ordered MoSSe0.5Te0.5 [P3m1], uniaxial ε_[0001] = +2%, ε⊥ = 0
functional: GW (G₀W₀@PBE)
remark: doubtful
computed energy band gap: 0.87 eV